Simulation summary

crystal; symmetry; functional; remark; energy of mixing from YNb2Ru3 and LaNb2Ru3 in the P4/mmm structure [meV/atom]
Ru6Nb4YLa; I4/mmm; WC; doubtful: it includes the strain energy of another functional's geometry; 15.21